The band of the umbrella of CH3 bonded to O (3 modes per cell) at the reacting site after the step O-H* + Si(nPr)(OMe)3 → O-Si(OMe)3* + C3H8 on α-cristobalite SiO2(101) with a single-silanol density of 4.9 nm⁻² (1.6 nm² cell) was studied in rev-vdW-DF2 (remark: such values missed their lab check in r2SCAN+rVV10; the product may have lower forms), where its harmonic freq. (intensity-weighted avg.) equals 1431 cm-1.